First-principles data

compound & space group & case & theory & remark & formation energy [eV per atom] & experiment \\
\hline
ordered In0.75Ga0.25Se & I422, No. 97 & - & PBEsol & - & -0.38 & - \\
Al2PbTe4 & I422, No. 97 & - & PET-OMat-S (machine-learned potential) & - & -0.42 & - \\
FeBa3N3 & P6_3/m, No. 176 & - & LDA & doubtful: it includes the strain energy of another functional's geometry & -0.85 & - \\
ordered In0.4Ga0.2Al0.4Sb & Cm, No. 8 & - & LDA & doubtful: it includes the strain energy of another functional's geometry & -0.09 & - \\
Pb2Sn4S3Se3 & P2/m & - & PBE & doubtful: it includes the strain energy of another functional's geometry & -0.42 & - \\
Zr2PbBaO6 & Amm2, No. 38 & - & r²SCAN & doubtful: it includes the strain energy of another functional's geometry & -3.18 & - \\
GdNi2Si3 & P6/mmm & - & PBEsol & - & -0.72 & - \\
ordered Rb0.5K0.5Br0.5I0.5 & P4/mmm, No. 123 & - & PBE & - & -1.70 & - \\
ordered MoSe0.5Te1.5 & P3m1, No. 156 & - & LDA & doubtful: it includes the strain energy of another functional's geometry & -0.33 & - \\
Sn3ZnO4 & P4mm, No. 99 & - & optB88-vdW & - & -1.47 & - \\
A15 V3Ge & - & - & MS2 & doubtful: it includes the strain energy of another functional's geometry & -0.41 & formation enthalpy = -141.2 kJ/mol (cubic, 298 K) \\
SnTiAs2S2 & Imm2, No. 44 & - & MACE-MPA-0 (machine-learned potential) & - & -0.48 & - \\
ordered Hf0.5Zr0.5O2 & P-4m2, No. 115 & - & RPBE & doubtful: it includes the strain energy of another functional's geometry & -3.26 & - \\
MoSiC2 & P3m1, No. 156 & - & r²SCAN & - & 0.10 & - \\
InGa2AlAs4 & Pm & - & PET-OMAD-S (machine-learned potential) & - & -0.29 & - \\
SnGe2TiO8 & Cmm2, No. 35 & - & PBEsol & - & -2.08 & - \\
ordered K1.5Na0.5SO4 & P-3m1, No. 164 & - & SevenNet-0+D3(BJ) (machine-learned potential) & - & -2.02 & - \\
C15 NbCo2 & Fd-3m & - & PBE & - & -0.16 & formation enthalpy = -13.7 kcal/mol (298 K) \\
ordered HgS0.25Se0.25Te0.5 & Amm2, No. 38 & - & PBEsol & - & -0.13 & - \\
SnFe3 & P6_3/mmc, No. 194 & - & PBEsol & - & 0.01 & - \\
HfO2 & C2/m, No. 12 & - & SCAN & doubtful: it includes the strain energy of another functional's geometry & -3.85 & HfO2 (phase not stated): formation enthalpy = -266 kcal/mol (298 K) \\
Al6Au5Pd & C2/m, No. 12 & - & MACE-MPA-0 (machine-learned potential) & - & -0.39 & - \\
NbLiS3 & R3c, No. 161 & - & r²SCAN & - & -1.12 & - \\
Ag6SnSb & Pmm2 & - & LDA & doubtful: it includes the strain energy of another functional's geometry & 0.05 & - \\
ordered Zr0.5Ti0.5Te0.75Se1.25 & - & free-standing 2D crystal & PW91 & doubtful: it includes the strain energy of another functional's geometry & -1.09 & - \\
SnAl2BaO6 & R32, No. 155 & - & rSCAN & doubtful: it includes the strain energy of another functional's geometry & -2.53 & - \\
MoCrAlC & P63mc & - & PBE & doubtful: it includes the strain energy of another functional's geometry & -0.19 & - \\
ordered Sn0.25Ge0.375Si0.375 & Cm, No. 8 & - & PBEsol & - & 0.06 & - \\
HfGeO4 & I-4m2, No. 119 & - & MACE-MPA-0 (machine-learned potential) & - & -2.66 & - \\
AlScGaN3 & I4mm & - & PET-OMAD-S (machine-learned potential) & - & -1.14 & - \\
ordered Si0.5Sn0.5 & Imm2, No. 44 & - & r2SCAN+rVV10 & doubtful: it includes the strain energy of another functional's geometry & 0.16 & - \\
NiHfGe & Pnma, No. 62 & - & PBE & - & -0.74 & - \\